Calculated properties

formula	space group	expt.	functional	thermal expansion along c at 300 K by r2SCAN [10⁻⁶/K]
wurtzite MgS	P63mc	MgS (cubic, Fm-3m): linear thermal expansion coefficient = 14.6 10⁻⁶/K	r2SCAN, quasi-harmonic to first order	3.4
YZn4Al4P8	P-3m1	-	r2SCAN, quasi-harmonic to first order	10.2
Ti3Mo2Si3C	P63/mcm	-	r2SCAN, quasi-harmonic to first order	10.3